Calculated properties

formula  space group  theory  mean distance from Ga to its nearest neighbour [Å]  mean distance from In to its nearest neighbour [Å]
monoclinic BGa2In2NP4  Cm  PBEsol  2.204  2.369